Calculated properties

## trigonal AlSiC2 in No. 164, neutral Si monovacancy
r2SCAN with the RPA's correction results
energy of a vacancy of Si with the RPA's correction: 4.48 eV